Calculations on the band of the C-H stretch of CH2 bonded to C and N (the higher in wavenumber of 2 such; one mode per cell) at the reacting site after the step Si-H* + Hf(NEtMe)4 → Si-NEtMe* + HfH(NEtMe)3 on H/Si(100)-(2×1) at 1 ML coverage (one H on each dimerized Si) (cell area 1.2 nm²) with DFT (PBEsol) (remark: not checked against measurements; the product may have lower forms) yield an IR intensity per cell from the dynamic dipole normal to the surface of 4.0 km/mol.